MnCu4Zn15 in P4/mmm was studied in r²SCAN, where its net moment equals 0.15 μB/atom.

Zn2TiO4 in C2/m was studied in r2SCAN with spin–orbit coupling, where its valence spin splitting equals 0.00 meV, its valence spin splitting coefficient α equals 0.00 eV Å, its conduction spin splitting equals 0.00 meV and its conduction spin splitting coefficient α equals 0.00 eV Å.